Simulation summary

[GLLB-SC] Cd3Zn5S4Se4 (P3m1): mean electron effective mass = 0.14 electron masses
[DFT (r2SCAN)] CuAg4Zn4 (I4/mmm): density = 9.231 g/cm³, mean distance to the nearest neighbour = 2.675 Å, lattice constant a = 8.333 Å, lattice constant c = 3.920 Å, mean distance from the Cu site to its 12 nearest neighbours = 2.707 Å
[hybrid DFT (HSE06)] SrLa2PbO6 (R-3): calculated band gap = 3.97 eV
[MACE-MPA-0 (machine-learned potential)] VTiAs2 (Pmc21): volume = 16.2 Å³ per atom
[DSH] ZnWO4 (P2/c), at 20 GPa: calculated band gap = 5.20 eV
[DFT (LDA)] MgHF (Cmmm) (remark: doubtful: it includes the strain energy of another functional's geometry): energy relative to the Pmn21 order = 5.479 meV/atom
[WC] ScGe3S6H3 (R3m) (remark: doubtful): hole mass (harmonic mean over directions) = 1.698 m_e
[rVV10] XeC2O4F2 (C2/m), -4.5% biaxial strain parallel to (100): calculated band gap = 3.00 eV
[DFT (r2SCAN)] Cr8Ni (I4/mmm) (remark: doubtful: a missing or small moment may come from starting with too little spin, or none): formation energy = 0.35 eV per atom
[PET-OMat-S (machine-learned potential)] Al3Mo2Cu (P4/mmm): volume = 15.0 Å³ per atom
[r²SCAN+D3(BJ)-ATM] RhSn4 (P3121), 2 GPa: density of states within about 0.4 eV of the Fermi level = 0.281 states/eV per atom
[DFT (r2SCAN)] Mg2BeCd3Te6 (P3m1): formation energy = -0.66 eV per atom
[DFT-PBEsol] Ta5Nb (P-3m1), +1.5% [0001] uniaxial strain: volume = 17.7 Å³ per atom
[DFT-PBEsol] FePtCu2 (I-4m2): orbital moment of the most magnetic element = 0.074 μB, shear modulus (Hill average) = 66.46 GPa, Young's modulus (Hill average) = 179.4 GPa, elastic constant C11 = 244.0 GPa, elastic constant C12 = 174.1 GPa, elastic constant C13 = 174.2 GPa
[DFT (LDA)] TaMoNiAl (F-43m), +0.75% uniaxial strain along [001]: density of states within about 0.2 eV of the Fermi level = 0.526 states/eV per atom, mean Fermi velocity = 2.326 10⁵ m/s
[DFT (r2SCAN)] B2NP (Pmn21): volume = 8.7 Å³ per atom